DFT results

1. 4H-SiC, defect pair of a Cl substitutional on C and a vanadium substitutional on Si, 4H polytype, charge -1, spin 3/2, on the hexagonal site of C and the hexagonal site of Si, about Cs symmetry, nucleus: Si with 4 C at 1.84 to 1.91 Å, 2.78 Å from the atom with the most spin: HSE06 (remark: the isotropic part lacks core polarization) ²⁹Si HFC Axx (principal value of smallest magnitude) -7.86 MHz, ²⁹Si principal hyperfine coupling constant (intermediate in magnitude) -9.66 MHz, ²⁹Si principal hyperfine coupling constant of largest magnitude -10.5 MHz
2. Si-I, B–Te defect pair (B_Si–Te_Si), charge 0, spin 1/2, about Cs symmetry, nucleus: Si with 4 Si at 2.36 Å, 4.5 Å from the atom with the most spin: HSE06 (remark: the cell is far too small for this state; sensitive to the k-mesh; the isotropic part lacks core polarization) ²⁹Si HFC Axx (principal value of smallest magnitude) -19.1 MHz, ²⁹Si principal hyperfine coupling constant (intermediate in magnitude) -19.4 MHz, ²⁹Si principal hyperfine coupling constant of largest magnitude -19.5 MHz